Simulation summary

rev-vdW-DF2//r²SCAN+rVV10 gives the etch step *Pt + *OH + HF(g) → *Pt-F + H2O(g) (HF turning OH into H2O; once the site has reacted with 1 HF) on Pt(111), with a quarter layer of O in fcc hollows (2×2) (1.07 nm² cell) (remark: not checked against measurements; its electronic state is in doubt) an adsorption energy before reaction (negative if bound) of -0.40 eV, a reaction energy (from the separated reactants to the separated products) of 0.49 eV, a reaction energy (from the separated reactants to the separated products, at the best site found) of 0.39 eV, a reaction energy (from the separated reactants to the adsorbed products, before desorption) of -0.81 eV and a desorption energy of the gaseous product of 1.30 eV.
HSE06-D3(BJ)//r²SCAN+rVV10 predicts that the reaction P(SiH3)3(g) + Cl* → P(SiH3)2* + SiH3Cl(g) (exchange with a surface group; the two bonds swap partners) at a surface Ge atom next to Ge on Cl-passivated Si(001)-(2×1) (slab model with a 2.36 nm² lateral cell) (remark: not checked against measurements) has an adsorption energy before reaction (negative if bound) of -0.44 eV, a reaction energy (from the separated reactants to the separated products) of -0.47 eV and a reaction energy (from the separated reactants to the adsorbed products, before desorption) of -0.23 eV.
HSE06-D3(BJ)//r²SCAN+rVV10 with a ωB97M-V cluster correction predicts that the reaction O-Ta(NMe2)4* + H → O-Ta(NMe2)3* + HNMe2 (ligand's removal by a hydrogen atom; following O-H* + Ta(NMe2)5 → O-Ta(NMe2)4* + HNMe2; the grafted Ta is bonded to one O of the surface) on α-cristobalite SiO2(101) with 4.9 single silanols per nm² (1.63 nm² cell) (remark: not checked against measurements; an electron probably moves on adsorption; the surface has already gained unpaired spins) has an adsorption energy before reaction (negative if bound) of -0.68 eV.
HSE06-D3(BJ)//r²SCAN+rVV10 predicts that the reaction SiCl2(g) + H* → SiHCl2* (insertion in a surface bond) at a surface Si atom on H-covered (0001) face of 4H-SiC (slab model with a 0.98 nm² lateral cell) (remark: not checked against measurements) has an adsorption energy before reaction (negative if bound) of -0.52 eV and a reaction energy (from the separated reactants to the product) of -1.56 eV.
HSE06-D3(BJ)//r²SCAN+rVV10 with a CCSD(T) cluster correction predicts that the etch step (*Ge)2SiCl2 + HCl(g) → (*Ge)SiCl3 + *GeH (HCl breaking the Si-Ge back bond; once the site has reacted with 1 Cl2; Ge in place of two of the site's Si neighbours) on Cl-terminated Si(100)-(2×1), one Cl per dimer atom (periodic surface cell, 1.18 nm² in area) (remark: not checked against measurements; includes the strain of a crowded layer) has an adsorption energy before reaction (negative if bound) of -0.16 eV and a reaction energy (from the separated reactants to the product) of 0.01 eV.
HSE06-D3(BJ)//r²SCAN+rVV10 predicts that the reaction O-H* + Hf(NMe2)4 → O-Hf(NMe2)3* + HNMe2 (first ligand exchange) on hydroxylated m-HfO2(001) with 7.6 bridging OH groups per nm² (slab model with a 1.06 nm² lateral cell) (remark: not checked against measurements) has an adsorption energy before reaction (negative if bound) of -2.50 eV, a reaction energy (from the separated reactants to the separated products) of -2.51 eV, a reaction energy (from the separated reactants to the separated products, at the best site found) of -3.01 eV, a reaction energy (from the separated reactants to the adsorbed products, before desorption) of -2.68 eV and a desorption energy of the gaseous product of 0.17 eV.
HSE06-D3(BJ)//r²SCAN+rVV10 with a ωB97M-V cluster correction gives the reaction PH3(g) → PH2* + H* (dissociative adsorption) at the two atoms of one dimer (bare Ge and bare Ge) on otherwise H-saturated Ge(001)(2×1) (slab model with a 2.56 nm² lateral cell) (remark: not checked against measurements) an adsorption energy before reaction (negative if bound) of -0.98 eV and a reaction energy (from the separated reactants to the product) of -1.79 eV.
RPBE//r²SCAN+rVV10 predicts that the reaction O-H* + Ru(EtCp)2 → O-Ru(EtCp)* + EtCpH (first ligand exchange) on hydroxylated α-Al2O3(0001) with 15.3 bridging OH/nm² (slab model with a 1.37 nm² lateral cell) (remark: not checked against measurements) has an adsorption energy before reaction (negative if bound) of 0.46 eV, a reaction energy (from the separated reactants to the separated products) of 1.81 eV, a reaction energy (from the separated reactants to the separated products, at the best site found) of 1.92 eV and a reaction energy (from the separated reactants to the adsorbed products, before desorption) of 3.67 eV.
r²SCAN+rVV10 gives the etch step CHF3(g) → CF2 (near the surface, with no covalent bond to it) + F (on 1 Sn) + H (on 1 O) (CHF3 breaking its C-F bond) on bare (110) surface of rutile SnO2 (simulation box with 1.29 nm² in-plane area) (remark: not checked against measurements; sensitive to the slab's thickness) an adsorption energy before reaction (negative if bound) of -0.79 eV.
RPBE//r²SCAN+rVV10 predicts that the etch step (*N)2SiF2 + FNO(g) → (*N)SiF3 + *N(NO) (FNO breaking the Si-N back bond; once the site has reacted with 1 HF) on non-crystalline Si3N4 with areal densities of 4.3 fluorine atoms/nm² and 4.3 NH groups/nm² (reacting Si: initial d(Si-F) = 1.58, 1.58 Å, d(Si-N) = 1.72, 1.74 Å, 1.72 Å bond broken, 1.16 nm² supercell) (remark: not checked against measurements; one patch of a glass that a learned potential made; one site of one small amorphous model; the surface is metastable, as it has a lower form) has an adsorption energy before reaction (negative if bound) of -0.05 eV and a reaction energy (from the separated reactants to the product, at the best site found) of -0.89 eV.
HSE06-D3(BJ)//r²SCAN+rVV10 predicts that the reaction PH3(g) → PH2* + H* (dissociative adsorption; PH2 goes to the Al atom and H to the As atom) at two bonded surface atoms (bare Al and bare As) on clean AlAs(110) (1.36 nm² cell) (remark: not checked against measurements) has an adsorption energy before reaction (negative if bound) of -1.16 eV and a reaction energy (from the separated reactants to the product) of -0.81 eV.
HSE06-D3(BJ)//r²SCAN+rVV10 gives the ligand transfer O* + SOCl2 → O-SOCl* + Cl*, which hands Cl to a top Zr atom (originally bonded to 6 O) on ZrO2(-111) (monoclinic phase, bare surface) (periodic surface cell, 1.33 nm² in area) (remark: not checked against measurements) an adsorption energy before reaction (negative if bound) of -1.31 eV.
rev-vdW-DF2//r²SCAN+rVV10 predicts that the reaction O-H* + ZrCl4 → O-ZrCl3* + HCl (first ligand exchange) on hydroxylated wurtzite ZnO(10-10), with 3.0 terminal OH, 3.0 bridging OH and 3.0 H2O per nm² (slab model with a 1.34 nm² lateral cell) (remark: not checked against measurements; other bonds change too) has an adsorption energy before reaction (negative if bound) of -1.80 eV, a reaction energy (from the separated reactants to the separated products) of -0.72 eV, a reaction energy (from the separated reactants to the adsorbed products, before desorption) of -0.73 eV and a desorption energy of the gaseous product of 0.01 eV.